MgO (space group Fm-3m), Ti on Mg's site next to a vacancy of Mg, charge 0 by r²SCAN (remark: such values missed their lab check, which had only other elements) → initial-state Mg 2p binding-energy shift from the perfect crystal (mean over 4 atoms 3.8 Å from the defect's centre) -0.25 eV, initial-state Mg 2p binding-energy shift from the perfect crystal (one atom 4.3 Å from the defect's centre) -0.26 eV